{"compound": "In on Mo's site in free-standing monolayer 2H-MoTe2", "method": "rev-vdW-DF2", "remark": "its spin or shape changed in this method; such values missed their lab check", "trap level Et − Ev (0/-) [eV]": 0.65, "trap depth Ec − Et (0/-) [eV]": 0.45, "ε(0/-1) − E_vac [eV]": -4.43, "trap level Et − Ev (-/2-) [eV]": 1.27, "trap depth Ec − Et (-/2-) [eV]": -0.16, "ε(-1/-2) − E_vac [eV]": -3.81}
{"compound": "GaP", "system": "ruthenium replacing gallium (Ru_Ga), μ_tot(q = 0) = 1 μB, μ_tot(q = -1) = 2 μB", "method": "DFT-HSE06", "remark": "the spin is unsure", "trap level Et − Ev (0/-) [eV]": 1.38, "trap depth Ec − Et (0/-) [eV]": 0.88}
{"compound": "4H-SiC", "system": "interstitial tantalum (Taᵢ), most favourable atomic arrangement for each defect charge", "method": "DFT-r2SCAN", "remark": "not checked against measurements", "trap level Et − Ev (3+/2+) [eV]": 0.64, "linear pressure coefficient of ε(+3/+2) − E_VBM [meV/GPa]": -1, "pressure coefficient of the depth of the (+3/+2) charge transition level below the conduction band edge [meV/GPa]": 3}
{"compound": "hexagonal CdS", "system": "interstitial boron (Bᵢ)", "method": "DD-RSH-CAM", "remark": "a lower state may be missing; this method missed its lab check", "trap level Et − Ev (3+/+) [eV]": 1.85, "trap depth Ec − Et (3+/+) [eV]": 0.96, "trap level Et − Ev (+/0) [eV]": 2.55, "trap depth Ec − Et (+/0) [eV]": 0.26}
{"compound": "HfO₂", "space_group": "#29", "system": "tungsten replacing hafnium (W_Hf)", "method": "r²SCAN with HSE06 band edges", "remark": "spin-orbit coupling matters here, and is left out; less sure for a partly filled d or f shell; the host's gap may be too narrow", "trap level Et − Ev (3-/4-) [eV]": 5.29, "trap depth Ec − Et (3-/4-) [eV]": 0.79}
{"compound": "single Al adatom on a freestanding 1T-PtSe₂ monolayer", "method": "r²SCAN+rVV10", "remark": "depends on the cell's size; the carrier is lower when delocalised; the same atoms are lower as another defect; such values missed their lab check", "trap level Et − Ev (0/-) [eV]": 1.79, "trap depth Ec − Et (0/-) [eV]": -0.22, "ε(0/-1) − E_vac [eV]": -4.16}
{"compound": "cubic SrTiO₃", "space_group": "#221", "system": "carbon replacing strontium (C_Sr)", "method": "HSE06 + a hydrogenic model with r²SCAN's band mass", "remark": "the host's gap is unsure", "trap level Et − Ev (2+/+) [eV]": 3.33, "trap depth Ec − Et (2+/+) [eV]": 0.00, "trap level Et − Ev (+/0) [eV]": 3.33, "trap depth Ec − Et (+/0) [eV]": 0.00}
{"compound": "sinoite (Si₂ON₂)", "system": "antimony replacing silicon (Sb_Si)", "method": "G0W0 from r²SCAN + r²SCAN relaxation energies", "remark": "a charge may not be stable; an unsure finite-size correction; the carriers may be the host's own; the host's gap may be too narrow; not converged with the cell's size; not checked against measurements", "trap level Et − Ev (3-/4-) [eV]": 7.08}
{"compound": "alpha-TeO2", "space_group": "P41212", "system": "P on Te's site", "method": "DFT-HSE06", "remark": "a charge may not be stable; the host's gap may be too narrow; not checked against measurements", "trap level Et − Ev (+/0) [eV]": 2.28, "trap depth Ec − Et (+/0) [eV]": 1.93, "trap level Et − Ev (0/-) [eV]": 2.36, "trap depth Ec − Et (0/-) [eV]": 1.85}
{"compound": "wurtzite AlN", "space_group": "P63mc", "system": "Ti on Al's site, in its lowest form at each charge", "method": "DFT-HSE06", "remark": "not checked against measurements", "trap level Et − Ev (0/-) [eV]": 4.93, "linear pressure coefficient of ε(0/-1) − E_VBM [meV/GPa]": 16, "pressure coefficient of the depth of the (0/-1) charge transition level below the conduction band edge [meV/GPa]": 28}
{"compound": "InGaZnO4", "space_group": "P2/m", "system": "Ga on Zn's site next to a vacancy of O, with its cations ordered, on the O site with 3 In + 1 Zn neighbours at a mean 2.12 Å, net spin 1 μB at charge +2 and 0 μB at charge +1, in a metastable form at charge +1", "method": "DFT-r2SCAN", "remark": "one charge is never the lowest (negative U); the pair isn't bound at some charges; this method missed its lab check", "trap level Et − Ev (2+/+) [eV]": 1.12, "trap depth Ec − Et (2+/+) [eV]": 0.67}
{"compound": "FeSi-type RuSi", "space_group": "#198", "system": "interstitial molybdenum (Moᵢ)", "method": "HSE06 + a hydrogenic model with r²SCAN's band mass", "remark": "an unsure finite-size correction; a lower state may be missing; spin-orbit coupling matters here, and is left out; less sure for a partly filled d or f shell; a level near a band edge may be too shallow; this method missed its lab check", "trap level Et − Ev (2+/+) [eV]": 0.71, "trap depth Ec − Et (2+/+) [eV]": 0.04, "trap level Et − Ev (+/0) [eV]": 0.74, "trap depth Ec − Et (+/0) [eV]": 0.01}
{"compound": "monoclinic ZrO2", "space_group": "P21/c", "system": "Hg on Zr's site, net spin 0 μB at charge 0 and 1 μB at charge -1, in a metastable form at charge -1", "method": "DD-r²SCAN", "remark": "one charge is never the lowest (negative U)", "trap level Et − Ev (0/-) [eV]": 4.35, "trap depth Ec − Et (0/-) [eV]": 1.66}
{"compound": "extra S atom at an in-layer interstitial site of free-standing ML 2H-WS₂ at 2% compressive biaxial strain", "method": "r²SCAN+rVV10", "remark": "the same atoms are lower as another defect; such values missed their lab check", "trap level Et − Ev (2+/+) [eV]": -0.44, "trap depth Ec − Et (2+/+) [eV]": 2.54, "ε(+2/+1) − E_vac [eV]": -6.30, "trap level Et − Ev (+/0) [eV]": 0.41, "trap depth Ec − Et (+/0) [eV]": 1.70, "ε(+1/0) − E_vac [eV]": -5.46}
{"compound": "rhombohedral LaAlO3", "space_group": "R-3c", "system": "vacancy of O, in its lowest form at each charge", "method": "DFT-r2SCAN", "remark": "not checked against measurements", "trap level Et − Ev (+/0) [eV]": 3.18}
{"compound": "substitutional Ag on the Se site in freestanding 2H-WSe₂ monolayer", "method": "dielectric-dependent range-separated hybrid r²SCAN", "remark": "such values missed their lab check", "trap level Et − Ev (+/0) [eV]": 0.98, "trap depth Ec − Et (+/0) [eV]": 1.59, "ε(+1/0) − E_vac [eV]": -4.78, "trap level Et − Ev (0/-) [eV]": 1.96, "trap depth Ec − Et (0/-) [eV]": 0.62, "ε(0/-1) − E_vac [eV]": -3.81}